First-principles data

compound & space group & method & result \\
\hline
Cu2ZrCl6 & C2/m & the Bethe-Salpeter equation (on r²SCAN's bands) & Bethe-Salpeter binding energy E$_b$ of the first singlet exciton 1.255 eV; splitting between the lowest singlet and the lowest bright exciton 338 meV; first bright exciton's total oscillator strength 0.37 per nm³; oscillator strength f of the lowest-energy bright exciton, maximized over light polarization 1.1 per nm³; energy of the lowest singlet exciton relative to the lowest triplet 39.4 meV \\
SbOBr & C2/m & the Bethe-Salpeter equation (on r²SCAN's bands) & Bethe-Salpeter binding energy E$_b$ of the first singlet exciton 0.292 eV; splitting between the lowest singlet and the lowest bright exciton 0.000 meV \\
KNbN$_2$ & I$\bar{4}$2d, no. 122 & the Bethe-Salpeter equation (on r²SCAN's bands) & Bethe-Salpeter binding energy E$_b$ of the first singlet exciton 0.303 eV; splitting between the lowest singlet and the lowest bright exciton 0.000 meV; splitting between the lowest singlet and the first non-dark singlet 0.000 meV; first bright exciton's total oscillator strength 3.59 per nm³; oscillator strength f of the lowest-energy bright exciton, maximized over light polarization 5.4 per nm³; energy of the lowest singlet exciton relative to the lowest triplet 55.8 meV \\
Lu$_2$(NO$_2$)Cl$_5$ & Cm, no. 8 & the Bethe-Salpeter equation (on r²SCAN's bands) & Bethe-Salpeter binding energy E$_b$ of the first singlet exciton 3.412 eV; energy of the lowest singlet exciton relative to the lowest triplet 1229.5 meV \\
uranic oxide & P$\bar{1}$, no. 2 & the Bethe-Salpeter equation (on r²SCAN's bands) & Bethe-Salpeter binding energy E$_b$ of the first singlet exciton 0.765 eV; splitting between the lowest singlet and the lowest bright exciton 76 meV; first bright exciton's total oscillator strength 0.20 per nm³; oscillator strength f of the lowest-energy bright exciton, maximized over light polarization 0.6 per nm³; energy of the lowest singlet exciton relative to the lowest triplet 489.3 meV \\
rhombohedral caesium lead fluoride & - & the Bethe-Salpeter equation (on r²SCAN's bands) & Bethe-Salpeter binding energy E$_b$ of the first singlet exciton 0.721 eV; splitting between the lowest singlet and the lowest bright exciton 0.000 meV; first bright exciton's total oscillator strength 5.03 per nm³; energy of the lowest singlet exciton relative to the lowest triplet 404.8 meV \\
CdXe$_3$ & P6$_3$/mmc, no. 194 & the Bethe-Salpeter equation (on r²SCAN's bands) & Bethe-Salpeter binding energy E$_b$ of the first singlet exciton 1.204 eV; splitting between the lowest singlet and the lowest bright exciton 0.000 meV; first bright exciton's total oscillator strength 7.72 per nm³; oscillator strength f of the lowest-energy bright exciton, maximized over light polarization 11.6 per nm³; energy of the lowest singlet exciton relative to the lowest triplet 1658.7 meV \\
montroydite (HgO) & Pnma & the Bethe-Salpeter equation (on r²SCAN's bands) & Bethe-Salpeter binding energy E$_b$ of the first singlet exciton 0.311 eV \\